Computed values

* Pd$_{13}$In$_3$ (Amm2), substitutional Ga on the In site (next to 1 In and 11 Pd), 1 out of 6: HSE06 density of states within about 0.4 eV of the Fermi level 0.471 states/eV per atom